formula  symmetry  case  theory  remark  net moment [μB per atom]
Cs$_{2}$CoCl$_{6}$  Fm$\bar{3}$m  -  LDA+U  -  0.07
V3Mn6ZnCd2  Cmmm  -  r2SCAN meta-GGA  doubtful  1.19
L12 CrPd3  Pm-3m  -1% uniaxial strain along [001]  r2SCAN+rVV10  -  0.00
Zr3MnO  Pm-3m  -2% uniaxial strain along [110]  r2SCAN+rVV10  -  0.55
NiMn  R-3m  -  SCAN+rVV10  -  1.98
CaMnSi2O6  R-3  -  HSE06 hybrid DFT  -  0.50
TiZr2MoN4  P3m1  -  DFT (PBEsol)  -  0.03
SmLa$_{2}$O$_{4}$Br  P4/mmm  -  r2SCAN meta-GGA  -  0.62